Formula; Space group; Case; Method; Remark; Result; observed
Bi2SbGaS6; R3m, #160; -; r2SCAN+D3(BJ)-ATM; doubtful; electron band mass 0.35 m₀; -
Fe6PtPd; Fm-3m, #225; -; PBEsol+SOC; -; "density of electronic states g(E) within roughly 0.2 eV on either side of the Fermi level 1.073 states/eV per atom; largest on-site spin moment 2.612 Bohr magnetons; maximum absolute local orbital moment 0.072 Bohr magnetons"; -
ScHfMn4; P4/mmm, #123; -; PET-OMat-S (machine-learned potential); -; "Voigt–Reuss–Hill shear modulus 63.77 GPa; isotropic Young's modulus in the Voigt–Reuss–Hill (VRH) scheme 164.0 GPa; C11 244.1 GPa; C12 63.64 GPa; C13 75.52 GPa; C33 231.0 GPa"; -
ordered Mg3Pd4Sb0.5As0.5; P2/m, #10; -0.5% biaxial strain parallel to (001); PET-MAD-S 1.6 (machine-learned potential); -; "energy difference ΔE with respect to the unstrained lattice 0.517 meV per atom; avg. in-plane stress (+ = tension) -1.001 GPa"; -
KAgC2N2; R-3m; -; PET-MAD-S 1.6 (machine-learned potential); -; E_f -0.08 eV/atom; KAgC2N2 (P-31c): formation enthalpy = -16.3 kJ/mol (298.15 K)
WTi2Mo2C5; R3m, #160; -3.6% equibiaxial strain in (0001), other strain components zero; DFT (PBEsol); -; "density of electronic states g(E) within roughly 0.2 eV on either side of the Fermi level 0.414 states/eV per atom; energy difference ΔE with respect to the unstrained lattice 66.75 meV per atom; avg. in-plane stress (+ = tension) -31.81 GPa"; -
Ba4P2S; Fd-3m, #227; -; r2SCAN-L; -; E_f -1.45 eV/atom; -
Ti2NbPt; Ama2, #40; -; DFT (PBEsol); -; density of electronic states g(E) within roughly 0.2 eV on either side of the Fermi level 0.769 states/eV per atom; -